Q: What does r2SCAN+D3(BJ)+SOC give for a (010)-oriented Sn2Au2CuAg surface (space group Cmme) (19.9 Å thick)?
A: The density of electronic states g(E) within roughly 0.2 eV on either side of the Fermi level is 0.379 states/eV per atom.

Q: What does HSEsol give for a neutral Ir vacancy in CaIrNi (space group C2/m) (36-atom cell)?
A: The density of electronic states g(E) within roughly 0.4 eV on either side of the Fermi level is 0.453 states/eV per atom.

Q: What does GGA-PBEsol give for a (10-10)-oriented Ga2Cu3Pd4 surface (space group P-3m1) (10.9 Å thick)?
A: The γ_surf is 1.75 J m⁻².

Task: estimate the PET-OMAD-S (machine-learned potential) result for the (100) surface of BaCaZn (space group I4mm) (13.5 Å film).
Answer: γ_surf 0.51 J m⁻²

Task: estimate the r²SCAN result for the point defect V_Ni (q = 0) in NiScMg (space group P4/mmm) (periodic cell with 24 atoms).
Answer: mean outward displacement of first-shell atoms from the defect site -0.004 Å and maximum displacement of a host atom from its unrelaxed position 0.195 Å

Task: estimate the rev-vdW-DF2 result for TaTi3 (space group Imm2) (remark: doubtful: it includes the strain energy of another functional's geometry).
Answer: enthalpy of formation 0.07 eV atom⁻¹

Q: What does HSE give for FeNbScSiGe (space group Cm) (remark: doubtful: it includes the strain energy of another functional's geometry)?
A: The enthalpy of formation is -0.36 eV atom⁻¹.

Task: estimate the BEEF-vdW result for MoZr4Ge3 (space group I4/mcm).
Answer: enthalpy of formation -0.67 eV atom⁻¹

Task: estimate the GGA-PBEsol result for a (010)-oriented SnZrCa2S6 surface (space group P2_1/c) (7.0 Å thick).
Answer: theoretical energy gap 1.24 eV

Q: What does HSE12+SOC give for a (001)-oriented AlY surface (space group Cmcm) (6.6 Å thick)?
A: The density of electronic states g(E) within roughly 0.2 eV on either side of the Fermi level is 0.462 states/eV per atom.

Task: estimate the r2SCAN+SOC result for a neutral P vacancy in In2Al2N3P (space group Pm) (32-atom cell).
Answer: density of electronic states g(E) within roughly 0.4 eV on either side of the Fermi level 0.095 states/eV per atom

Q: What does HSE give for a (010) film of Ta5Sn (about 14 Å thick ({110} on the underlying cubic axes), with W for the outermost Ta)?
A: The E_vac − EF is 5.12 eV.